Simulation summary

Formula, Space group, Functional, Remark, Formation energy per atom [eV per atom], experiment
Ca₂Sc₃Se₆, "C2/m, #12", SG4, -, -1.81, -
VFeGa, I4mm, DFT (r2SCAN), -, -0.05, -
Hf₄SSeTe₆, "Pm, #6", SevenNet-0+D3(BJ) (machine-learned potential), -, -0.93, -
InGa2AsSb2, Imm2, hybrid DFT (HSE06), -, -0.29, -
AsCaP₂, "P1̄, #2", MS1, -, -0.65, -
Co₄CuHg₃S₈, "R3̄m, #166", PET-OMat-S (machine-learned potential), -, -0.25, -
F₆Li₂Si, "P321, #150", PBEsol+D3, doubtful: it includes the strain energy of another functional's geometry, -3.16, formation enthalpy = -704.4 kcal/mol (298 K)
PdNiPtSi2, Pmc21, WC, doubtful: it includes the strain energy of another functional's geometry, -0.54, -
CN₂OZr₄, "Cmmm, #65", DFT (r2SCAN), -, -1.98, -
ordered InAs₀.₅Sb₀.₅, "I4̄2d, #122", r2SCAN+SOC, doubtful: it includes the strain energy of another functional's geometry, -0.31, -
Ag2InSe2S, Cc, PET-OMat-S (machine-learned potential), -, -0.26, -
Br₆MnV₂, "C2/m, #12", rVV10, not the ground state, -1.06, -